hydroxylated (101) face of α-cristobalite SiO2 with 4.9 OH nm⁻² present as single silanols, band of the Si-I stretch of I bonded to Si (mixed with the skeletal bend at SiH2 bonded to I and O; one mode per cell) at the reacting site after the step O-H* + SiH2I2 → O-SiH2I* + HI, cell area 1.6 nm²
functional: rev-vdW-DF2
remark: the product may have lower forms
bond length averaged over the stretching bonds: 2.487 angstrom